Calculations on Au₄PtSc₅ [P4/mmm] with LAK yield a D(E) averaged from about 0.2 eV below to about 0.2 eV above E_F of 0.614 states/eV per atom.